BaSrY4O8 [Pmc21] / r²SCAN / elastic stiffness constant C11: 271 GPa / elastic stiffness constant C12: 86.5 GPa / elastic stiffness constant C13: 71.0 GPa / elastic stiffness constant C22: 215 GPa / elastic stiffness constant C23: 73.0 GPa / elastic stiffness constant C33: 184 GPa
3R-MoSeS / r2SCAN+rVV10 and r2SCAN / elastic stiffness constant C11: 210 GPa / elastic stiffness constant C12: 53.5 GPa / elastic stiffness constant C13: 14.1 GPa / elastic stiffness constant C33: 45.5 GPa / elastic stiffness constant C44: 16.6 GPa / elastic stiffness constant C14: 4.2 GPa
monoclinic Ag₂Y₂SeS₃ [Cm] / r²SCAN / elastic stiffness constant C11: 126 GPa / elastic stiffness constant C12: 35.3 GPa / elastic stiffness constant C13: 50.8 GPa / elastic stiffness constant C22: 127 GPa / elastic stiffness constant C23: 46.7 GPa / elastic stiffness constant C33: 95.8 GPa
orthorhombic Cu₂ZrF₈ (copper zirconium fluoride) [I222] / r2SCAN and HSE06 / elastic stiffness constant C44: 39.5 GPa / elastic stiffness constant C55: 37.1 GPa / elastic stiffness constant C66: 26.7 GPa
tetragonal Cu₄TiS₄ (copper titanium sulfide) [I4̄2m] / r²SCAN / elastic stiffness constant C11: 137 GPa / elastic stiffness constant C12: 56.2 GPa / elastic stiffness constant C13: 63.2 GPa / elastic stiffness constant C33: 117 GPa / elastic stiffness constant C44: 40.4 GPa / elastic stiffness constant C66: 52.1 GPa
MoO3 [P63] / r²SCAN / elastic stiffness constant C11: 146 GPa / elastic stiffness constant C12: 39.8 GPa / elastic stiffness constant C13: 35.0 GPa / elastic stiffness constant C33: 198 GPa / elastic stiffness constant C44: 43.8 GPa
monoclinic InP₃O₉ [Cc] / r²SCAN / elastic stiffness constant C44: 36.8 GPa / elastic stiffness constant C55: 31.7 GPa / elastic stiffness constant C66: 47.3 GPa / elastic stiffness constant C15: -14.6 GPa / elastic stiffness constant C25: -4.8 GPa / elastic stiffness constant C35: -5.4 GPa
SnSiSe4 [P-42c] / r2SCAN+rVV10 and r2SCAN / elastic stiffness constant C11: 48.0 GPa / elastic stiffness constant C12: 9.3 GPa / elastic stiffness constant C13: 29.7 GPa / elastic stiffness constant C33: 42.3 GPa / elastic stiffness constant C44: 27.5 GPa / elastic stiffness constant C66: 8.5 GPa